First-principles data

BiLi$_2$SbSe$_4$ (P2/m) / r2SCAN meta-GGA / mean Li Bader volume: 4.1 Å3 / mean Bi Bader volume: 23.0 Å3 / mean Sb Bader volume: 22.0 Å3 / mean Se Bader volume: 34.3 Å3